Simulation summary

Within SCAN, hexagonal Ti₂CS (space group P6₃/mmc) is found to have an enthalpy of formation of -1.43 eV/atom.

monoclinic B₄C (space group Cm) (at the r2SCAN geometry) was studied in G0W0 from PBE, where its calculated electronic band gap equals 3.91 eV. Measurements on B4C (rhombohedral, R-3m) find a band gap of 2.1 eV (298 K, listed as direct).